Calculated properties

GGA-PBEsol gives C1 N3 V1 W3 [Amm2] (lattice fixed to that of NbW3CN3) a DOS near EF (about ±0.2 eV) of 0.445 states/eV per atom.
GGA-PBEsol predicts that Ag2GaBSSe3 [P1] (remark: doubtful) has a static dielectric constant κ of 11.8.
PET-OMat-S (machine-learned potential) gives ordered Mg0.2Cd0.4Hg0.4Te [R3m] a wavenumber of the lowest-lying optical phonon at the Brillouin zone centre (negative if imaginary) of 17.01 1/cm.
r2SCAN+D3(BJ)-ATM gives geikielite (MgTiO3) [R-3] (under biaxial strain of +1% in the (11-20) plane) a relative permittivity εr (electronic contribution, averaged over directions) of 4.373 and a direction-averaged n(0) of 2.091. As measured, unstrained MgTiO3 (geikielite (hexagonal), R-3) has a refractive index of 2.19 (mean index).